Simulation summary

Task: estimate the PBEsol on HSE06 geometries result for an N dangling bond (backed by three Ga) (charge 0; spin moment 1 μB; 1.2 Å into the GaN from the interface at the N face (000-1) of GaN; nearest its centre are N at 0.0 Å, Ga at 1.9 Å and Ga at 2.0 Å) in a stack of HfO2/GaN(0001) (remark: atoms' shifts narrowly missed their lab check; one small model of the interface).
Answer: N 1s ΔBE due to the defect (initial state, single atom, r = 0.0 Å from the defect centre) 0.20 eV, Ga 2p ΔBE due to the defect (initial state, single atom, r = 1.9 Å from the defect centre) -0.13 eV, initial-state Ga 2p core-level shift (CLS) in binding energy due to the defect for a single atom at 2.0 Å from its centre (lower in value of 2 inequivalent sites there) -0.10 eV, defect-induced Ga 2p BE shift without final-state effects (one atom 2.0 Å from the defect center, higher signed value of the 2 site types there) -0.04 eV, initial-state N 1s core-level shift (CLS) in binding energy due to the defect for a single atom at 3.0 Å from its centre (lower in value of 2 inequivalent sites there) 0.00 eV and mean defect-induced chemical shift of the nitrogen 1s binding energy (initial state, 2 atoms, higher-valued of 2 environments at 3.0 Å from the defect centre) 0.10 eV